According to HSE06, the gold chromium sulfide AuCrS₂ (space group No. 166) has a calculated min. direct gap of 2.53 eV and a calculated Eg (with SOC) of 1.68 eV.
At the r²SCAN level, the (1 1 0) face of actinium gallium oxide Ac₃GaO (space group No. 221) shows a work function Φ of 2.6 eV.
According to r²SCAN, IrPd₄Pt₁₉Cu₈ intermetallic (space group No. 65) has a calculated Eg of 0.0 eV.
According to r²SCAN, the hafnium tantalum tin carbide Hf₆Ta₃Sn₄C₆ (space group No. 164) has an energy relative to the most stable decomposition products of 47 meV atom⁻¹ and a N(EF) of 0.31 per eV per atom.
At the r²SCAN level, the strontium niobium oxide SrNbO₃ (space group No. 63) shows a calculated density of 5.58 g/cc, an energy relative to the most stable decomposition products of 89 meV atom⁻¹, an E_coh of 6.36 eV per atom and a N(EF) of 0.21 per eV per atom.
According to r²SCAN, the silver zirconium oxide Ag₉Zr₃O₁₆ (space group No. 81) has a calculated density of 7.42 g/cc, an energy relative to the most stable decomposition products of 125 meV atom⁻¹, an E_coh of 4.32 eV per atom and a N(EF) of 0.23 per eV per atom.
According to r²SCAN, Ba2VReO8 (space group I-4) has a calculated density of 5.47 g/cc, an energy relative to the most stable decomposition products of 42 meV atom⁻¹ and an E_coh of 5.92 eV per atom.
According to r2SCAN+rVV10, wurtzite ZnTe (space group P63mc) has a calculated density of 5.68 g/cc, an energy relative to the most stable decomposition products of 6 meV atom⁻¹ and an E_coh of 2.60 eV per atom. In the lab, ZnTe (F-43m) shows a density of 5.51 g/cm³ (300 K). In the lab, ZnTe (ZnS type, F-43m) shows a cohesive energy of 109 kcal/mol (atomization enthalpy at 298 K, thermochemical cycle).
According to r²SCAN, Ge1 S1 Sc1 (space group No. 129) has a magnetic moment per atom of 0.0 μB per atom.
According to r2SCAN+rVV10, the (10-14) surface of TeF6 (space group R-3) has a surface formation energy of 0.1 J/m2.
At the r²SCAN level, BaCa2O3 (space group P-3m1) shows a calculated density of 4.58 g/cc, an energy relative to the most stable decomposition products of 88 meV atom⁻¹ and an E_coh of 5.43 eV per atom.
At the r²SCAN level, the (001) surface of CaY4GaS4 (space group I4/m) shows a work function Φ of 3.0 eV.
According to HSE06 with spin-orbit coupling, the yttrium copper sulfide YCuS₂ (space group No. 62) has a SOC-induced band gap narrowing (HSE06) of 0.01 eV.
According to r²SCAN, the (011) surface of TaNbAuN (space group Cmcm) has a work function Φ of 3.7 eV.
At the GGA-PBEsol level, C8 Na3 O8 Zr12 (space group No. 166) shows a shear modulus G of 90 GPa and a Young's modulus of 221 GPa.
According to r2SCAN+rVV10, the magnesium palladium oxide MgPdO₃ (space group No. 148) has a calculated density of 5.69 g/cc, an energy relative to the most stable decomposition products of 12 meV atom⁻¹ and an E_coh of 4.51 eV per atom.
At the GGA-PBEsol level, the (0001) face of palladium indium boride Pd₈InB (space group No. 164) shows a work function Φ of 5.0 eV.
At the r2SCAN+rVV10, against HSE06's band edges level, interstitial H in HgBe2Te3 (space group Cc) shows a donor ionization energy of 1.35 eV, an acceptor ionization energy of 0.78 eV, a deepest defect transition level, from the nearer of the VBM and CBM of 0.78 eV and a formation energy of H_i⁺ at the VBM of 1.25 eV.
According to r2SCAN+rVV10, Si7C7H (space group P-3m1) has a magnetic moment per atom of 0.0 μB per atom.
At the r²SCAN level, the (1 0 1̄) face of iron ruthenium iridium germanide FeRuIrGe (space group No. 11) shows a surface formation energy of 1.7 J/m2.
According to r2SCAN+rVV10, the strontium gallium oxide Sr₃Ga₂O₆ (space group No. 139) has a B0 of 130 GPa.
At the r²SCAN level, Ni3SnGe (space group P-6m2) shows a calculated density of 8.81 g/cc, an energy relative to the most stable decomposition products of -1 meV atom⁻¹, an E_coh of 4.47 eV per atom and a N(EF) of 0.48 per eV per atom.
At the HSE06 with spin-orbit coupling where it matters, at 300 K level, InAlO3 (space group C2/m) shows a conduction-band DOS effective mass from HSE06 of 0.32 m_e.
According to r²SCAN, the lithium calcium oxide Li₂CaO₂ (space group No. 194) has a formation energy from the elements of -2.4 eV per atom.
At the r2SCAN+rVV10 level, Pt₂SnBi intermetallic (space group No. 187) shows a calculated density of 13.98 g/cc, an energy relative to the most stable decomposition products of 26 meV atom⁻¹, an E_coh of 4.98 eV per atom and a N(EF) of 0.36 per eV per atom.
According to r²SCAN, weberite-type calcium pyroantimonate has a calculated density of 5.17 g/cc, an energy relative to the most stable decomposition products of -81 meV atom⁻¹ and an E_coh of 5.01 eV per atom.
At the r2SCAN+rVV10 level, NaHf4N5 (space group R-3m) shows a weighted surface energy of the Wulff shape of 1.55 J/m2, a percentage of total facet area from the dominant form in the equilibrium morphology of 65 %, a flatness of the equilibrium crystal shape of 1.75, an elongation of the Wulff shape of 1, a degree of sphericity of the equilibrium crystal habit of 0.81 and a formation energy of a 5 nm nanoparticle of -1.643 eV per atom.
At the HSE06 level, the lanthanum aluminum titanium oxide La₅Al₃Ti₃O₁₈ (space group No. 2) shows a calculated density of 5.95 g/cc and an energy relative to the most stable decomposition products of 19 meV atom⁻¹.
At the r²SCAN level, the (010) surface of La2Ni2Zn (space group Immm) (no spin) shows a surface formation energy of 0.9 J/m2.
According to r2SCAN+rVV10, CsLiZn₁₂Al₂ intermetallic (space group No. 38) has a percentage of total facet area from the dominant form in the equilibrium morphology of 46 %, an elongation of the Wulff shape of 1.02, a degree of sphericity of the equilibrium crystal habit of 0.84 and a formation energy of a 5 nm nanoparticle of 0.065 eV per atom.
According to r²SCAN, the lithium barium tantalum oxide Li₂BaTa₂O₇ (space group No. 139) has a formation energy from the elements of -3.0 eV per atom.
At the r²SCAN level, Sr2Sc2O5 (space group C2/m) shows a self-trapped hole level depth of 2.38 eV and a hole self-trapping energy of 1.02 eV.